Simulation summary

Task: estimate the DFT (r2SCAN) result for rhombohedral FrRb2Ag3P2 (R-3m, #166).
Answer: formation energy -0.40 eV per atom

Task: estimate the r2SCAN+D3(BJ)-ATM result for monoclinic TeSe3O8 (C2, #5) (remark: doubtful: it includes the strain energy of another functional's geometry).
Answer: formation energy -0.79 eV per atom

Q: What does RPA@r2SCAN give for TiMo2Si2C5 (P3m1)?
A: The formation energy is 0.13 eV per atom.

Q: What does DFT-PBEsol give for YSc5N4 (C2/m)?
A: The formation energy is -1.63 eV per atom.

Q: What does hybrid DFT (HSE06) give for monoclinic FrGaS2 (C2/c, #15)?
A: The formation energy is -1.14 eV per atom.

Task: estimate the MS2 result for tetragonal LaAu2Sn2 (I4/mmm, #139) (remark: doubtful: it includes the strain energy of another functional's geometry).
Answer: formation energy -0.66 eV per atom

Task: estimate the DFT-PBEsol result for Cs2AgScBr6 (Fm-3m).
Answer: formation energy -1.65 eV per atom

Task: estimate the MS2 result for ScCo2In (Fm-3m).
Answer: formation energy -0.31 eV per atom

Task: estimate the DFT-PBEsol result for orthorhombic Pb2HgZnTe4 (Pmm2, #25).
Answer: formation energy -0.13 eV per atom

Task: estimate the PET-OMat-S (machine-learned potential) result for tetragonal MgCuAgSiSe4 (I-4, #82).
Answer: formation energy -0.51 eV per atom

Q: What does hybrid DFT (HSE06) give for tetragonal WZn2Ag (P4/mmm, #123)?
A: The formation energy is 0.15 eV per atom.

Task: estimate the DFT-PBEsol result for tetragonal YGa3N4 (I-42m, #121).
Answer: formation energy -0.72 eV per atom

Q: What does DFT (r2SCAN) give for orthorhombic Ga3AlP3N (Amm2, #38)?
A: The formation energy is -0.49 eV per atom.

Q: What does DFT-PBEsol give for cubic Zr6PdIn (Pm-3, #200)?
A: The formation energy is -0.31 eV per atom.

Task: estimate the revTPSS result for cubic Cu3VS4 (P-43m, #215).
Answer: formation energy -0.35 eV per atom

Task: estimate the hybrid DFT (HSE06) result for tetragonal Ti2Mo2N3 (I4/mmm, #139).
Answer: formation energy -1.11 eV per atom